First-principles data

Q: What does DFT (PBEsol) give for the (11-20) surface of indium gallium arsenide In4GaAs5 (R3m) (6.4-Å-thick slab)?
A: The ionization energy is 4.95 eV.

Q: What does HSE06 hybrid DFT give for the (10-10) surface of Ti3Ir2NiGa3 intermetallic (P-62m) (12.3-Å-thick slab)?
A: The work function is 4.20 eV.

Q: What does r2SCAN meta-GGA give for Pb_Sn in fluorite-type PtSn2 (1 out of 16)?
A: The lattice constant a is 6.501 Å, the mean distance from the doped site to its 4 nearest neighbours is 2.903 Å and the change in volume per atom is 0.795 %.

Task: estimate the PBEsol+DMFT result for MgLaRhSi2 (I-4m2).
Answer: largest lasting moment of a d shell in the paramagnet 0.056 μB, largest instantaneous moment of a d shell 1.140 μB and mass enhancement of the quasiparticles 1.044

Task: estimate the DFT (PBEsol) result for V_Te^× in RbSbTe2 (R-3m) (28 atoms per supercell, pure elements as reference).
Answer: formation energy 1.89 eV

Q: What does HSE06 hybrid DFT give for the (110) surface of silver indium hafnium sulfide AgInHfS3 (Cmcm) (10.5-Å-thick slab)?
A: The electron affinity is 4.12 eV.

Q: What does rev-vdW-DF2 give for Mo_V in Nb2V3Rh intermetallic (P6_3/mmc) (x_Mo = 16.7%)?
A: The density of states within about 0.4 eV of the Fermi level is 1.108 states/eV per atom.

Q: What does r2SCAN meta-GGA give for Al2PSb (Pmn2_1)?
A: The density is 3.488 g/cm³, the mean distance to the nearest neighbour is 2.447 Å, the lattice constant a is 4.099 Å, the lattice constant b is 7.139 Å, the lattice constant c is 6.726 Å and the mean distance from Al to its 4 nearest neighbours is 2.527 Å.

Q: What does HSE06 hybrid DFT give for V_Y^× in a sheet of yttrium indium iodide YInI6 (32-site supercell)?
A: The ionization energy is 6.92 eV.

Q: What does EV93 give for ZrGeO4 (I41/a)?
A: The theoretical widest gap near the Fermi level is 4.284 eV and the theoretical gap between filled and empty levels is 4.284 eV.

Q: What does HSE06 hybrid DFT give for Sc2S2Se (Immm)?
A: The lattice constant a is 3.758 Å, the lattice constant b is 5.103 Å, the lattice constant c is 11.89 Å, the density is 3.393 g/cm³, the mean distance to the nearest neighbour is 2.584 Å and the shortest distance between two atoms is 2.556 Å.

Q: What does DFT (PBEsol) give for Ga_Al in Cu7Al intermetallic (Fm-3m) (1 out of 4)?
A: The substitution energy is 0.24 eV.

Task: estimate the r2SCAN meta-GGA result for a K atom occupying a Ti lattice site in Ti3Sn (Pm-3m) (1 out of 24).
Answer: substitution energy 3.67 eV

Task: estimate the HSE06 hybrid DFT result for CsSrSbBr6 (P312).
Answer: theoretical band gap 3.92 eV

Task: estimate the optPBE-vdW result for Mo4As3P (Pm).
Answer: density of states within about 0.4 eV of the Fermi level 0.685 states/eV per atom and energy of mixing from MoAs and MoP in the Pnma structure 8.331 meV/atom

Q: What does rVV10 give for V_S^× (site 1 of 4) in titanium molybdenum sulfide TiMo3S8 (Pmm2) (24 atoms per supercell, pure elements as reference)?
A: The formation energy is 2.37 eV.